First-principles data

## triclinic O$_{24}$VZr$_{11}$ (space group P1, #1)
r²SCAN+U results
switching energy barrier ΔE (upper limit): 201 meV atom⁻¹